Simulation summary

DFT-r2SCAN run on N at the coincidence interface of Ru(0001) with N-terminated WC-type TaN(0001), most energetically favourable site, 1 impurity atom per 1.01 nm², cell matching 16:13, misorientation 13.9°, strain on TaN 2.2%/2.2% (remark: an idealized interface, with no sites tried inside the TaN) finished: d_min(N-Ru) at the N solute = 1.93 Å, atoms-in-molecules (AIM) charge of the N solute atom = -0.88 e, V_Voronoi of the N solute = 12.4 Å3